First-principles data

At the optB88-vdW//rev-vdW-DF2 level, the reaction SiH2Cl2* → SiH2Cl* + Cl* on Si-terminated tetragonal WSi2(112) precovered with 14.5 Si per nm² (1.24 nm² cell) (remark: the same calculation in rev-vdW-DF2 missed its lab check on clean surfaces' barriers; the surface itself rearranges; the layer rearranges into a lower form than its reference; the search may have missed a lower arrangement of the layer) shows a reverse activation barrier from the separately adsorbed products of 2.23 eV.

According to r2SCAN+rVV10//rev-vdW-DF2, the reaction AlH(CH3)2* → AlH(CH3)* + CH3* on Al/Ir-terminated IrAl(110) precovered with 3.9 Al per nm² (1.02 nm² cell) (remark: the same calculation in rev-vdW-DF2 missed its lab check on clean surfaces' barriers; an adsorbed state may be short-lived; the saddle is mainly another motion than the bond's breaking) has a reverse activation barrier from the separately adsorbed products of 1.94 eV.

According to optB88-vdW//rev-vdW-DF2, the dissociation of adsorbed H$_{2}$ into 2 adsorbed H on Al-terminated Al$_{3}$Ta(110) precovered with I at 6.5 atoms/nm² (surface cell area 1.4 nm²) (remark: the same calculation in rev-vdW-DF2 missed its lab check on clean surfaces' barriers; the surface itself rearranges; the layer rearranges into a lower form than its reference; the layer has a lower arrangement that the search missed; the layer rearranges into a higher form than its reference, and a lower one may exist; the saddle is mainly another motion than the bond's breaking) has a reverse activation barrier from the separately adsorbed products of 0.99 eV.

At the optB88-vdW//rev-vdW-DF2 level, NH$_{3}$* → NH$_{2}$* + H* on Mo(110) precovered with 12.5 CO/nm² (surface cell area 1.12 nm²) (remark: the same calculation in rev-vdW-DF2 missed its lab check on clean surfaces' barriers) shows a reverse activation barrier from the separately adsorbed products of 1.13 eV.

According to RPBE//rev-vdW-DF2, Si$_{3}$H$_{8}$(a) → SiH$_{3}$SiHSiH$_{3}$(a) + H(a) on Si-terminated CoSi$_{2}$(111) predosed to a coverage of 9.0 Cl atoms/nm² (surface cell area 1.12 nm²) (remark: the surface itself rearranges; the layer rearranges into a higher form than its reference, and a lower one may exist; may include a further rebuilding of the surface) has a reverse activation barrier from the separately adsorbed products of 0.83 eV and an energy of the transition state relative to the gas-phase reactant of 3.69 eV.

According to rev-vdW-DF2, CH$_{3}$CH$_{2}$I* → CH$_{2}$CH$_{2}$I* + H* on Rh(111) precovered with 3.0 PF$_{3}$/nm² (surface cell area 1.01 nm²) (remark: this method missed its lab check on clean surfaces' barriers; an adsorbed state may be short-lived; further bonds break past the saddle) has a reverse activation barrier from the separately adsorbed products of 0.51 eV.

At the rev-vdW-DF2 level, the elementary step SiH$_{3}$Cl* → SiH$_{3}$* + Cl* on NbSi$_{2}$(10$\bar{1}$2) (Si termination) with N(CH$_{3}$)$_{2}$ pre-adsorbed at 3.9 per nm² (surface cell area 1.53 nm²) (remark: this method missed its lab check on clean surfaces' barriers; the surface itself rearranges; the layer rearranges into a higher form than its reference, and a lower one may exist; only an estimate, as no saddle converged) shows a reverse activation barrier from the separately adsorbed products of 0.96 eV.

According to optB88-vdW//rev-vdW-DF2, adsorbed Si$_{3}$H$_{8}$ splitting into adsorbed SiH$_{3}$SiH$_{2}$ and adsorbed SiH$_{3}$ on the Si-terminated (111) facet of NiSi$_{2}$, precovered with 1.7 PF$_{3}$ nm⁻² (surface cell area 1.15 nm²) (remark: the same calculation in rev-vdW-DF2 missed its lab check on clean surfaces' barriers; an adsorbed state may be short-lived; only an estimate, as no saddle converged) has a reverse activation barrier from the separately adsorbed products of 2.04 eV.

According to RPBE//rev-vdW-DF2, the reaction SiH3Cl* → SiH3* + Cl* on Si-terminated MnP-type RhSi(011) (axes b < a < c) precovered with 4.4 PF3 per nm² (surface cell area 1.58 nm²) has a reverse activation barrier from the separately adsorbed products of 1.85 eV and an energy of the transition state relative to the gas-phase reactant of 2.51 eV.

At the optB88-vdW//rev-vdW-DF2 level, the decomposition of surface-bound SiH$_{2}$Cl$_{2}$ to surface-bound SiHCl$_{2}$ and H on Si-terminated IrSi(011) (b < a < c) bearing an Cl precoverage of 8.9 per nm² (surface cell area 1.57 nm²) (remark: the same calculation in rev-vdW-DF2 missed its lab check on clean surfaces' barriers; the layer rearranges into a higher form than its reference, and a lower one may exist; an adsorbed state may be short-lived) shows a reverse activation barrier from the separately adsorbed products of 1.46 eV.

At the RPBE//rev-vdW-DF2 level, the conversion of adsorbed HCOOH to adsorbed CHOH plus adsorbed oxygen on Ru(0001) covered beforehand by 2.9 TMM per nm² (1.02 nm² cell, tmm: trimethylenemethane) (remark: an adsorbed state may be short-lived; the barrier may be too high, as the path starts above the reactants' lowest state) shows a reverse activation barrier from the separately adsorbed products of 1.08 eV.

At the rev-vdW-DF2 level, the reaction CpH* → (Cp)* + H* on Ni-terminated δ-Ni2Si(100) (axes b < a < c) precovered with 15.3 Si per nm² (surface cell area 1.05 nm²) (remark: this method missed its lab check on clean surfaces' barriers; the surface itself rearranges) shows a reverse activation barrier from the separately adsorbed products of 1.07 eV.

At the r2SCAN+rVV10//rev-vdW-DF2 level, the reaction SiH2Cl2* → SiH2Cl* + Cl* on Ni/Si-terminated NiSi(111) precovered with 1.9 (EtCp) per nm² (1.54 nm² cell) (remark: the same calculation in rev-vdW-DF2 missed its lab check on clean surfaces' barriers; only an estimate, as no saddle converged; the top lies below the separated reactants or products) shows a reverse activation barrier from the separately adsorbed products of 1.53 eV.

According to rev-vdW-DF2, the reaction Si2H6* → 2 SiH3* on Co/Si-terminated CoSi(100) precovered with 1.9 (Cp) per nm² (surface cell area 1.56 nm²) (remark: this method missed its lab check on clean surfaces' barriers) has a reverse activation barrier from the separately adsorbed products of 0.92 eV and an energy of the transition state relative to the gas-phase reactant of -1.76 eV.

At the rev-vdW-DF2 level, the reaction (Cp)* → cyclo[CCHCHCHCH]* + H* on Si-terminated PtSi(011) (axes b < a < c) precovered with 15.8 Si per nm² (surface cell area 1.58 nm²) (remark: this method missed its lab check on clean surfaces' barriers; the surface itself rearranges; the layer rearranges into a lower form than its reference; an adsorbed state may be short-lived; the search may have missed a lower arrangement of the layer) shows a reverse activation barrier from the separately adsorbed products of 1.69 eV.

At the r2SCAN+rVV10//rev-vdW-DF2 level, the elementary step SiHCl$_{3}$* → SiHCl$_{2}$* + Cl* on the Si termination of tetragonal MoSi$_{2}$(112) at 5.6 nm⁻² I precoverage (surface cell area 1.24 nm²) (remark: the same calculation in rev-vdW-DF2 missed its lab check on clean surfaces' barriers; the surface itself rearranges; the layer rearranges into a higher form than its reference, and a lower one may exist; the barrier may be too high, as the path starts above the reactants' lowest state; the search may have missed a lower arrangement of the layer) shows a reverse activation barrier from the separately adsorbed products of 1.52 eV.